Simulation summary

Compound & Space group & Theory & Average volume per atom [Å³/atom] \\
\hline
Sb$_2$N$_2$Se$_3$F$_{12}$ & P1 & r²SCAN+D4 & 16.0 \\